First-principles data

Compound, Case, Functional, Remark, Harmonic wavenumber of the guest with the glass held still (highest mode) [cm-1], Harmonic wavenumber of the guest with the glass held still (2nd highest mode) [cm-1], Harmonic wavenumber of the guest with the glass held still (3rd highest mode) [cm-1], Harmonic wavenumber of the guest with the glass held still (4th highest mode) [cm-1], Harmonic wavenumber of the guest with the glass held still (5th highest mode) [cm-1]
low-density amorphous form of SiO₂, "one Cl2 molecule, saddle point at a single cell's diffusion bottleneck, in an Si9O9 ring, centered 2.82 Å from the closest atom of the guest-free glass, closest contact d(Cl–O) = 2.96 Å", r2SCAN+rVV10, the glass is a bond-switching model, 550, 150, 130, 110, 80